With r²SCAN, we obtain for CrB-type manganese monoboride a K_0 of 252 GPa. With r²SCAN+rVV10 with HSE06 band edges, we obtain for SnSe2/WSSe bilayer (remark: unreliable, as it has next to no gap) a conduction band offset of the top layer with respect to the bottom layer of -1.70 eV. Calculations on Ta5Ga3N (space group P6_3/mcm, no. 193) with r²SCAN yield a calculated bandgap of 0.00 eV. Calculations on hexagonal Mg(0001)/body-centered tetragonal Pa(110) with r²SCAN+rVV10 yield a work of separation of 2.14 J m-2, a shortest nearest-neighbor distance across the interface of 3.36 Å and a contact potential difference of 0.210 eV.